First-principles data

CdO (cadmium monoxide) (I4/mcm) by HSE -> calculated band gap 1.02 eV; vs expt.: CdO (Fm-3m): optical gap = 2.5 eV